Calculated properties

dissociation of Al(SiH₃)Cl into Al(SiH₃) and Cl in the gas phase | PBE0-D3(BJ)//ωB97X-D3(BJ) (remark: not checked against measurements) | bond cleavage energy at 0 K: 3.91 eV
dissociation of Zn(GeH₃)Cl into Zn(GeH₃) and Cl in the gas phase | ωB97M-V//ωB97X-D3(BJ) (remark: not checked against measurements) | bond cleavage energy at 0 K: 4.55 eV
dissociation of BFBr into BBr and F in the gas phase | r2SCAN-D4//ωB97X-D3(BJ) (remark: not checked against measurements) | bond cleavage energy at 0 K: 5.85 eV
gas-phase dissociation Ta(NtBu)F2 → TaF2 + NtBu | r2SCAN-D4//ωB97X-D3(BJ) (remark: not checked against measurements; a ground state's spin is unsure) | bond cleavage energy at 0 K: 5.88 eV
dissociation of H₂CN into CH₂ and N in the gas phase, parent molecule: methaniminyl radical | CCSD(T)//ωB97X-D3(BJ) (remark: not checked against measurements) | bond cleavage energy at 0 K: 6.30 eV
gas-phase dissociation GeMe3(NEt2) → GeMe2(NEt2) + CH3 | B2GP-PLYP-D3(BJ)//ωB97X-D3(BJ) (remark: not checked against measurements) | bond cleavage energy at 0 K: 3.22 eV
dissociation of AlBr₃(CO) into AlBr₂(CO) and Br in the gas phase | CCSD(T)//ωB97X-D3(BJ) (remark: not checked against measurements) | bond cleavage energy at 0 K: 4.38 eV
the gas-phase dissociation RuF(CO) → RuF + CO | B2GP-PLYP-D3(BJ)//ωB97X-D3(BJ) (remark: not checked against measurements) | bond cleavage energy at 0 K: 2.11 eV